{"formula": "Sr2Mg2Sb3", "sg": "C2/m", "case": "(111) surface", "xc": "r2SCAN+rVV10", "surface energy [J/m²]": 0.63}
{"formula": "Ta9Co8CuGa2Ge7", "sg": "I-4m2", "xc": "r²SCAN", "volume [Å³ per atom]": 15.3}
{"formula": "LaMg4Pd", "sg": "Pmma", "xc": "r2SCAN with the coupling to phonons", "Sommerfeld coefficient γ in r2SCAN, with any correction for spin-orbit coupling [mJ/(mol K²)]": 15.80}
{"formula": "Sr2ZnReO6", "sg": "I4/m", "xc": "Meep, on r2SCAN", "wire-grid extinction ratio at 248 nm [dB]": 13.9, "wire-grid transmittance at 248 nm [%]": 45}
{"formula": "Mg6Pd3Sn", "sg": "Cmmm", "xc": "r²SCAN", "density [g/cm³]": 5.02, "energy above competing phases [meV/atom]": 52, "cohesive energy [eV/atom]": 3.05, "states at Fermi level [per eV per atom]": 0.29}
{"formula": "CsTlBa2V2O8", "sg": "P3", "xc": "r²SCAN", "formation energy [eV per atom]": -2.65}
{"formula": "Ca2H2Te(01-11)", "sg": "P-3m1", "xc": "r²SCAN", "ionization energy [eV]": 4.65}
{"formula": "RbAuAl2Te4", "sg": "P1", "xc": "HSE", "calculated least direct gap [eV]": 2.75}